Ca-Ag-Ga compound Ca₆AgGa₅ in Cmmm, #65 by r2SCAN meta-GGA (remark: doubtful: it includes the strain energy of another functional's geometry) → formation energy -0.44 eV per atom
Sc-Ni-Cu-Ga compound Sc₄NiCu₂Ga in R3̄m, #166 by r2SCAN meta-GGA → lattice constant a 4.588 Å, lattice constant c 22.42 Å, density 5.306 g/cm³, mean distance to the nearest neighbour 2.746 Å, shortest distance between two atoms 2.688 Å
platinum telluride PtTe₅ in Cmmm, #65, (100) facet, 4.1-Å-thick slab by GGA-PBEsol (remark: doubtful) → work function 4.72 eV
Ti-Ga compound Ti₂Ga in Cmcm, #63, (001) facet, 6.8-Å-thick slab by GGA-PBEsol → work function 4.38 eV
thulium manganese germanide TmMn₂Ge₂ in I4/mmm, #139 by MACE-MPA-0 (machine-learned potential) → volume 16.6 Å³ per atom
yttrium indium selenide YInSe₃ in P3m1, #156, Sb_Se defect (next to 1 In), substituted fraction x = 1/27 by DFT-LDA → theoretical gap between filled and empty levels 0.000 eV
RuBiO4 in P21/c, (001) surface, 11.0 Å film by DFT-LDA (remark: doubtful: it includes the strain energy of another functional's geometry) → surface energy 0.95 J/m²
zirconium titanium telluride ZrTiTe₄ in P2/m, #10, vanadium at the Zr position, substituted fraction x = 1/4 by optB86b-vdW → density of states within about 0.4 eV of the Fermi level 0.491 states/eV per atom, spin polarisation near the Fermi level 20.79 %, net spin moment of the cell 2.013 μB, largest spin moment on one atom 1.636 μB
tritin tetroxide(100) slab in Pbam, #55, 10.9-Å-thick slab by vdW-DF-C09 → electron affinity 4.33 eV
Mg-La-Sc compound Mg₃La₄Sc in P4/mmm, #123, (110) facet, 11.0-Å-thick slab by HSE06 hybrid DFT (remark: doubtful: it includes the strain energy of another functional's geometry) → surface energy 0.85 J/m²
Zr-Fe-Co compound Zr₆FeCo₅ in Cmmm, #65 by EAM (force field) → lowest optical phonon at the zone centre (negative if imaginary) 60.38 cm⁻¹
BaSr2S3 in P-3m1, neutral Sr vacancy, 24-atom cell, from the pure elements by HSE06 hybrid DFT (remark: doubtful: it includes the strain energy of another functional's geometry) → formation energy 8.55 eV